Computed values

We ran r2SCAN+U ΔSCF, scaled to measurement on SrCaSiSe2S2 (space group Pnma) and found that its estimated lowest Eu²⁺ 4f→5d absorption energy is 2.62 eV.
We ran r2SCAN+U ΔSCF, scaled to measurement on PbFCl-type SrBrF and found that its estimated lowest Eu²⁺ 4f→5d absorption energy is 3.46 eV.
When hexagonal B1 Ba3 O3 P1 (space group P63/mmc, #194) is calculated with r2SCAN+U ΔSCF, scaled to measurement, the estimated lowest Eu²⁺ 4f→5d absorption energy is 2.31 eV.
We ran r2SCAN+U ΔSCF estimate, scaled to measurement on cubic KBr (potassium bromide) (space group Pm-3m, #221) and found that its estimated lowest Eu²⁺ 4f→5d absorption energy is 3.05 eV.